Formula; Case; Theory; Remark; Initial-state O 1s core-level binding-energy shift relative to the perfect crystal (single atom 3.1 Å from the defect center, lower value of the 2 inequivalent sites at that distance) [eV]; Initial-state O 1s core-level shift (CLS, binding-energy scale) from pristine bulk for one atom in the shell 3.1 Å from the defect center, higher in value of the shell's 2 site classes [eV]; O 1s binding energy shift relative to defect-free bulk in the initial-state approximation (single atom 3.3 Å from the defect centre) [eV]; O 1s binding energy shift relative to defect-free bulk in the initial-state approximation (single atom 3.5 Å from the defect centre) [eV]; O 1s binding energy shift relative to defect-free bulk in the initial-state approximation (single atom 4.2 Å from the defect centre) [eV]; O 1s binding energy shift relative to defect-free bulk in the initial-state approximation (single atom 4.5 Å from the defect centre) [eV]
m-hafnium oxide; complex of Sn on the Hf site and interstitial Cu (Sn(Hf)–Cu(i)), q = -1; r2SCAN; such values missed their lab check; -0.26; -0.07; -0.33; -0.22; -0.45; -0.37